r2SCAN run on tetragonal La2PSe (space group P4/mmm, no. 123) finished: product of resistivity and electron mean free path in the ab plane = 20.13 10⁻¹⁶ Ω m², ρλ along the c-axis = 20.73 10⁻¹⁶ Ω m²